DFT results

With DFT-HSE06, we obtain for the (100) surface of KNa2VSe4 (potassium sodium vanadium selenide) in I-42m (3.7 Å film) a calculated Eg^dir of 2.297 eV.
Calculations on a (010) film of AgInTiS3 (about 8 Å thick (on the ordered crystal's own axes), with Li for the outermost In) with HISS yield a calculated Eg^dir of 1.152 eV.